At the PBEsol on HSE06 geometries level, N on C's site next to a vacancy of C in 3C-SiC [F-43m] (3C polytype, charge 0, spin 1/2, about Cs symmetry, nucleus: C with 4 Si at 1.87 to 2.02 Å, 3.43 Å from the atom with the most spin, mean of 2 alike) shows an isotropic ¹³C hyperfine coupling a of 42.3 MHz, an axial ¹³C hyperfine coupling b (A∥ = a + 2b) of 3.65 MHz and a net spin on the atom (in its Voronoi cell) of 0.042 electrons.